Calculated properties

Formula	Symmetry	Theory	Remark	Result
La₃Ni₂N₆	I4/mmm, no. 139	HSEsol	not the ground state; doubtful	calculated band gap 0.00 eV
Ti₂MnIr₂PdSn₂	P4̄m2, no. 115	PET-OMat-S (machine-learned potential)	-	arithmetic mean of the Voigt and Reuss shear moduli 61.09 GPa; isotropic Young's modulus in the Voigt–Reuss–Hill (VRH) scheme 163.6 GPa; elastic modulus C11 231.0 GPa; elastic modulus C12 114.2 GPa; elastic modulus C13 154.4 GPa; elastic modulus C33 220.2 GPa